Simulation summary

| formula | space group | case | functional | remark | result |
|---|---|---|---|---|---|
| GeSi3C3Sn | Pm | - | PET-MAD-S 1.6 (machine-learned potential) | - | formation energy 0.41 eV per atom |
| VNbN2 | P-6m2 | +3% biaxial strain in the (11-20) plane, other dimensions held | DFT (PBEsol) | doubtful: it includes the strain energy of another functional's geometry | energy relative to the unstrained cell 61.14 meV/atom |